Simulation summary

Pb3 S4 Sn1 (R$\bar{3}$m), on the lattice of Pb3SnSe4 | TPSSh | computed energy gap 0.9 eV
WMoSi2C4 (P3m1) | r2SCAN-L | volume per atom 12 Å^3/atom
Ir1 Mo1 (P$\bar{6}$m2) | HSE06 (remark: without LO-TO splitting) | highest-frequency Γ mode without LO–TO splitting 187 1/cm
Ag5 Ni1 (Cmmm), +1.5% biaxial strain in the (001) plane | r2SCAN (remark: without LO-TO splitting) | highest-frequency Γ mode without LO–TO splitting 182 1/cm
BaCaN4 (C2) | r2SCAN | computed energy gap 0.0 eV
Ba4SbBr5 (Immm) | PBEsol | bulk modulus B$_0$ 23 GPa
Ga4AlPAs4 (R3m) | r2SCAN | volume per atom 22 Å^3/atom
Ag2 Ga1 La1 Pt1 (I4mm) | HSE06 (remark: doubtful: it includes the strain energy of another functional's geometry) | ΔH$_f$ -0.6 eV per atom